First-principles data

Q: What does r²SCAN50 give for Pb2Hf5ZrO14 (space group Pm) (remark: doubtful: it includes the strain energy of another functional's geometry)?
A: The E_mix (ref. PbZr₃O₇ and PbHf₃O₇, both P21/m) is -0.122 meV atom⁻¹.

Task: estimate the r²SCAN50 result for monoclinic Zr₅HfPb₂O₁₄ (space group Pm) (remark: doubtful: it includes the strain energy of another functional's geometry).
Answer: E_mix (ref. PbZr₃O₇ and PbHf₃O₇, both P21/m) 0.816 meV atom⁻¹